a near-interface Ge2O≡Ge• center with added F in SiO₂/Ge(001) (at a depth of 0.6 Å in the Ge from interface 1) was studied in r2SCAN (remark: one site in one model; shallow levels aren't counted; a lower structure may be missing), where its stable charge state throughout the Ge band gap equals 0.00 e.
Within HISS, a trivalent germanium center (three Ge-Ge back bonds) plus added fluorine near the (001) Ge/Al₂O₃ boundary (depth 0.5 Å in the Ge, lower (001) face against Al₂O₃, interface 2) (remark: one site in one model; shallow levels aren't counted; a lower structure may be missing; the defect moves or rebonds away from this site) is found to have a stable charge state throughout the Ge band gap of 0.00 e.
V_O near the GeO₂/Ge(001) interface (interface 2, depth 0.1 Å into a-GeO₂, 2 germanium neighbors) was studied in TASK (remark: one site in one model; shallow levels aren't counted), where its stable charge state throughout the Ge band gap equals 0.00 e.